Calculated properties

Calculations on BPZr₂ (space group No. 63) with r2SCAN yield an atomic volume of 16.5 Å³/atom. With PBEsol, we obtain for GeMg₂SiSr₂ (space group No. 26) (remark: doubtful) a refractive index n (λ = 589 nm) of 4.021. Calculations on SSe₄Sn₄Sr (space group No. 71) with PET-OMat-S (machine-learned potential) yield a wavenumber of the lowest-lying optical phonon at the Brillouin zone centre (negative if imaginary) of -47.21 cm⁻¹. With PBEsol, we obtain for Cd₂CsNaP₂ (space group No. 99) a GH of 12.16 GPa, a modulus of elasticity (Hill average) of 31.49 GPa, an elastic stiffness coefficient c11 of 72.14 GPa, an elastic stiffness coefficient c12 of 9.86 GPa and an elastic stiffness coefficient c13 of 13.01 GPa. Calculations on AgRh₈ (space group No. 139) with PBEsol (remark: without LO-TO splitting) yield a maximum zone-center phonon frequency (no LO-TO splitting) of 241 cm⁻¹. With HSE06, we obtain for STe₅Zn₆ (space group No. 12) a calculated bandgap energy of 0.00 eV. With PET-OMAD-S (machine-learned potential), we obtain for AlAs₅In₆Sb₂ (space group No. 160) an atomic volume of 29.2 Å³/atom. Calculations on F₅Fr₂Pd (space group No. 123) (+1% (001) biaxial strain, out-of-plane dimension fixed) with MS-B86bl yield a calculated bandgap energy of 0.00 eV.